At the DFT (PBEsol) level, CsNa₂PO₄ (I4̄2m) shows a bulk modulus B_0 of 49 GPa.